Calculated properties

HISS predicts that rhombohedral In5N3P2 in R-3m has a DOS near E_F (about ±0.2 eV) of 0.154 states/eV per atom.
mTASK predicts that trigonal CsNaHgF6 in P3m1 (remark: doubtful: the average over energy may be far from the value at the Fermi level itself, and can even change the other way) has a DOS near E_F (about ±0.2 eV) of 0.986 states/eV per atom.
rMS-RPBEl predicts that tetragonal Zr4TiAg in P4/mmm has a DOS near E_F (about ±0.2 eV) of 1.202 states/eV per atom.
HSE12s predicts that hexagonal LuIr in P63/mmc (under uniaxial strain of +1.2% in the [0001] direction) has a DOS near E_F (about ±0.2 eV) of 0.406 states/eV per atom, a mean Fermi velocity ⟨v_F⟩ of 4.279 10⁵ m/s, a strain-induced change in total energy of 0.491 meV atom⁻¹ and a uniaxial stress σ (positive in tension) of 0.836 GPa.
HSE predicts that tetragonal MgHfGa2 in P4/mmm has a DOS near E_F (about ±0.2 eV) of 0.250 states/eV per atom and a mean Fermi velocity ⟨v_F⟩ of 9.457 10⁵ m/s.
HISS gives trigonal TaNb2Ru2N5 in P3m1 a DOS near E_F (about ±0.2 eV) of 0.600 states/eV per atom.
rev-vdW-DF2 gives orthorhombic Hf2CN in Pmma (constrained to the Nb2CN lattice) a DOS near E_F (about ±0.2 eV) of 0.275 states/eV per atom.
r²SCAN predicts that tetragonal Y2HfC3 in I4/mmm has a DOS near E_F (about ±0.2 eV) of 0.604 states/eV per atom, a direction-averaged Drude plasma frequency of 5.765 eV, an intraband plasma frequency ω_p (E ∥ ab) of 6.025 eV, a ħω_p,c of 5.207 eV, a (ρλ)_avg over directions of 8.544 10⁻¹⁶ Ω m² and a ρ_0λ within the basal plane of 8.144 10⁻¹⁶ Ω m².
optB86b-vdW gives tetragonal ordered CuIn0.2Al0.8 in P4/mmm a DOS near E_F (about ±0.2 eV) of 0.283 states/eV per atom.
GGA-PBEsol predicts that orthorhombic PdB in Cmcm has a DOS near E_F (about ±0.2 eV) of 0.332 states/eV per atom, a mean Fermi velocity ⟨v_F⟩ of 5.574 10⁵ m/s, a direction-averaged Drude plasma frequency of 5.673 eV and a (ρλ)_avg over directions of 10.26 10⁻¹⁶ Ω m².
As measured, MnAl (τ, P4/mmm) at ambient pressure has an ordered moment of 1.94 μB (for Mn). BEEF-vdW gives tetragonal manganese aluminum (MnAl) in P4/mmm (at 10 GPa) a DOS near E_F (about ±0.2 eV) of 0.965 states/eV per atom, a mean Fermi velocity ⟨v_F⟩ of 2.783 10⁵ m/s, a spin polarization around the Fermi energy of -82.31 % and a maximum local spin moment of 1.821 μB.
SCAN+rVV10 predicts that hexagonal ordered ScSb0.5P0.5 in P63/mmc has a DOS near E_F (about ±0.2 eV) of 0.293 states/eV per atom.
LDA gives trigonal CoPdNi4 in P3m1 (uniaxial ε_[11-20] = +2.4%, ε_⊥ = 0) a DOS near E_F (about ±0.2 eV) of 1.548 states/eV per atom, a spin polarization around the Fermi energy of -74.50 % and a maximum local spin moment of 1.691 μB.
TASK gives tetragonal FeRh2In in P4/mmm (at 6 GPa) a DOS near E_F (about ±0.2 eV) of 0.563 states/eV per atom, a mean Fermi velocity ⟨v_F⟩ of 3.376 10⁵ m/s, a spin polarization around the Fermi energy of -46.14 % and a maximum local spin moment of 3.575 μB.
HSE gives tetragonal Mn3Co4Ge in I4/mmm (-0.8% isotropic strain within the (100) plane) a DOS near E_F (about ±0.2 eV) of 0.343 states/eV per atom, a spin polarization around the Fermi energy of -21.23 % and a maximum local spin moment of 3.827 μB.
r²SCAN predicts that PdAlSb in F-43m (on the lattice of NiAlSb) has a DOS near E_F (about ±0.2 eV) of 0.223 states/eV per atom and a mean Fermi velocity ⟨v_F⟩ of 7.814 10⁵ m/s.
HSE predicts that rhombohedral Sc3As2 in R-3m has a DOS near E_F (about ±0.2 eV) of 0.601 states/eV per atom, a Voigt–Reuss–Hill shear modulus of 28.78 GPa, a polycrystalline Young's modulus (Hill) of 76.10 GPa, a c11 of 129.9 GPa, a c12 of 38.89 GPa and a c13 of 42.37 GPa.
GGA-PBEsol predicts that monoclinic Zr3C2 in C2/m (constrained to the Ti3C2 lattice) has a DOS near E_F (about ±0.2 eV) of 0.482 states/eV per atom.
r2SCAN+SOC gives trigonal CMn2 in P-3m1 a DOS near E_F (about ±0.2 eV) of 0.609 states/eV per atom, a maximum local spin moment of 2.771 μB and a largest magnitude of the atomic orbital moment μ_L of 0.002 μB.
r2SCAN+rVV10 predicts that Ba2HfTaO6 in Fm-3m has a DOS near E_F (about ±0.2 eV) of 0.201 states/eV per atom.
MVS gives hexagonal NbPdGe in P63mc (constrained to the HfPdGe lattice) a DOS near E_F (about ±0.2 eV) of 0.946 states/eV per atom.
LDA gives BaPtAl2 in R-3m a DOS near E_F (about ±0.2 eV) of 0.739 states/eV per atom and a mean Fermi velocity ⟨v_F⟩ of 4.410 10⁵ m/s.
GGA-PBEsol predicts that orthorhombic WNbCSi in Pmm2 (constrained to the WMoCSi lattice) has a DOS near E_F (about ±0.2 eV) of 0.593 states/eV per atom, a mean Fermi velocity ⟨v_F⟩ of 3.603 10⁵ m/s, a direction-averaged Drude plasma frequency of 4.690 eV and a (ρλ)_avg over directions of 10.37 10⁻¹⁶ Ω m².
v2-sregTM predicts that orthorhombic Ta4Au in Fmmm (-3% biaxial strain in (010), no Poisson relaxation) has a DOS near E_F (about ±0.2 eV) of 0.836 states/eV per atom.
rev-vdW-DF2 predicts that tetragonal VWGe2Si2 in P4mm has a DOS near E_F (about ±0.2 eV) of 0.332 states/eV per atom.
r²SCAN predicts that tetragonal ScZrS in P4/nmm (remark: doubtful: the cell may not be fully relaxed) has a DOS near E_F (about ±0.2 eV) of 0.622 states/eV per atom, a direction-averaged Drude plasma frequency of 3.433 eV, an intraband plasma frequency ω_p (E ∥ ab) of 4.001 eV, a ħω_p,c of 1.829 eV, a (ρλ)_avg over directions of 17.55 10⁻¹⁶ Ω m² and a ρ_0λ within the basal plane of 13.04 10⁻¹⁶ Ω m².
OFR2 gives orthorhombic TaW3Mo4 in Pmmm a DOS near E_F (about ±0.2 eV) of 0.519 states/eV per atom.
revTPSS predicts that V3N in P6322 (on the lattice of W3N) has a DOS near E_F (about ±0.2 eV) of 1.031 states/eV per atom.
revTPSS gives rhombohedral LaAuPd2 in R3m (constrained to the LaAuCu2 lattice) a DOS near E_F (about ±0.2 eV) of 0.572 states/eV per atom and a mean Fermi velocity ⟨v_F⟩ of 3.743 10⁵ m/s.
LDA gives cubic Mn2CoGe in F-43m (-2% isotropic strain within the (001) plane) a DOS near E_F (about ±0.2 eV) of 0.861 states/eV per atom, a mean Fermi velocity ⟨v_F⟩ of 1.305 10⁵ m/s, a spin polarization around the Fermi energy of 76.17 %, a maximum local spin moment of 2.351 μB, a strain-induced change in total energy of 4.403 meV atom⁻¹ and a mean in-plane stress σ_∥ (positive = tensile) of -3.474 GPa.
HSE predicts that cubic MgNiPtZn in F-43m (remark: doubtful: the cells may be in different spin or electronic states, so their differences needn't come from the stated change) has a DOS near E_F (about ±0.2 eV) of 0.375 states/eV per atom and a mean Fermi velocity ⟨v_F⟩ of 6.752 10⁵ m/s.
r²SCAN gives Au2In2Sb in P-3m1 (-3% uniaxial strain along [11-20]) a DOS near E_F (about ±0.2 eV) of 0.375 states/eV per atom.